wurtzite GaN (P63mc), As on N's site next to a vacancy of Ga, charge -2, spin 1/2, about Cs symmetry, nucleus: Ga with 4 N at 1.94 to 1.95 Å, 5.41 Å from the atom with the most spin, mean of 2 alike
functional: r2SCAN on HSE06 geometries
⁶⁹Ga quadrupole coupling constant: 3.00 MHz
net spin within the atom's Voronoi cell: 0.003 electrons

gas-phase dissociative ionization e⁻ + ZnMe(OH) → Zn(OH)⁺ + CH3 + 2 e⁻
functional: B2GP-PLYP-D3(BJ)//ωB97X-D3(BJ)
remark: not checked against measurements
thermochemical onset at 0 K: 11.82 eV

the gas-phase reaction MoCl5(hmds) → MoCl5 + hmds, hmds: bis(trimethylsilyl)amido
functional: a collision-limit estimate on PBE0-D3(BJ)
remark: not checked against measurements
log₁₀ of the upper-bound high-pressure-limit rate coefficient in s⁻¹ at 200 °C: 6.5
log₁₀ of the upper-bound high-pressure-limit rate coefficient in s⁻¹ at 300 °C: 9.1
log₁₀ of the upper-bound high-pressure-limit rate coefficient in s⁻¹ at 400 °C: 10.9

wurtzite-type AlN with gadolinium substituted on 16.7% of the cation sites, stress-free, one quasi-random Al40Gd8N48 cell, single domain
functional: DFT-r2SCAN
remark: not checked against measurements
elastic modulus C11: 312 GPa
elastic modulus C12: 134 GPa
elastic modulus C13: 113 GPa
elastic modulus C33: 301 GPa
elastic modulus C44: 92 GPa

low-density amorphous InGaZnO₄ (5.53 g/cm³), Zn atom (bonded to 4 O; 3.72 Å from the defect) at interstitial H (charge +1; as a hydroxyl; nearest metals In at 2.6 Å, In at 2.6 Å, Ga at 2.8 Å, Zn at 3.1 Å and In at 3.1 Å)
functional: LAK on r2SCAN geometries
remark: such values missed their lab check; a learned potential made the glass; includes a lasting rearrangement of the glass
C_Q (e²qQ/h) of ⁶⁷Zn: -22.5 MHz

amorphous In-Zn oxide (In:Zn = 1:1), Zn atom (bonded to 4 O; 3.04 Å from the defect) at interstitial H (charge -1; as a hydroxyl; nearest metals Zn at 2.0 Å, In at 2.4 Å, In at 2.7 Å, In at 2.7 Å and In at 3.0 Å)
functional: HSE06 on r2SCAN geometries
remark: such values missed their lab check; a learned potential made the glass; metals trap two of the electrons, and in HSE06 such forms are almost never as stable as charge +1
C_Q (e²qQ/h) of ⁶⁷Zn: 35.7 MHz

a-Si₃N₄ with 4.3 NH₂/nm² and 4.3 NH/nm², etch step (*N)3Si(NH2) + H2O(g) → (*N)3Si(OH) + NH3(g) (H2O replacing NH2), at the Si that starts bonded to N at 1.73, N at 1.73, N at 1.79 and N at 1.79 Å, whose 1.73 Å bond breaks, 1.16 nm² cell
functional: r2SCAN+rVV10
remark: one patch of a glass that a learned potential made; one site of one small amorphous model; the surface is metastable, as it has a lower form
highest occupied level of the slab relative to the vacuum level before reaction: -4.52 eV
E_LUMO (slab, before reaction, vs. vacuum): -0.78 eV

rutile GeO₂, arsenic incorporated on the germanium sublattice adjacent to an oxygen-site vacancy, in its lowest form at each charge
functional: DFT-r2SCAN
remark: not checked against measurements
defect relaxation volume in charge state +1 at EF = E_VBM: 3.9 Å3
Ω_rel for q = +1 with EF at the conduction-band minimum: 12.2 Å3
change in formation energy per unit tensile biaxial strain in the (001) plane for charge state +1 with the Fermi level at the valence band maximum: -112 meV/%
strain derivative of the defect formation energy under uniaxial tension along [100], charge state +1, Fermi level at the VBM: -30 meV/%